- CuPdPt2 (No. 123): DFT (r2SCAN) computed band-gap energy 0.00 eV